Calculated properties

Ga₇AlAs₈ (F4̄3m), Nb_Al, atomically ordered alloy; r²SCAN with HSE06 band edges (remark: spin-orbit coupling matters here, and is left out; less sure for a partly filled d or f shell; a charge may not be stable); E(+/2+) - E_VBM: 0.00 eV; E_CBM - E(+/2+): 1.48 eV
wurtzite ZnO with Cd on 25% of the cation sites, (0001) film at 0% biaxial strain, one quasi-random Zn36Cd12O48 cell; r2SCAN (remark: not checked against measurements); open-circuit LA velocity along c, vL^D: 5.81 km/s
2-atom niobium cluster on the (111) surface of platinum, most favorable adsorption geometry found, cluster unreacted with the surface; PBEsol (remark: the same calculation in r2SCAN+rVV10 missed its lab check); Eb = [n E_adatom/slab − E_cluster/slab − (n − 1) E_slab]/n: -0.40 eV; E_(N−1) + E1 − EN (adsorbed clusters and isolated adatom): -0.80 eV; formation energy per metal atom (reference: bulk metal): 0.47 eV
amorphous In-Ga-Zn oxide (In:Ga:Zn = 2:1:1), O atom (bonded to 3 In and 1 Ga; 2.61 Å from the defect) at an O vacancy holding one H (charge -1; as H on metal; the missing O was bonded to 2 In and 1 Ga; nearest metals In at 2.0 Å, In at 2.1 Å, Ga at 2.1 Å, Zn at 2.7 Å and Zn at 3.2 Å); r2SCAN (remark: such values missed their lab check; a learned potential made the glass; it may ionize in a larger cell; metals trap two of the electrons, and in HSE06 such forms are almost never as stable as charge +1); C_Q (e²qQ/h) of ¹⁷O: -3.73 MHz; electric-field-gradient (EFG) asymmetry η: 0.73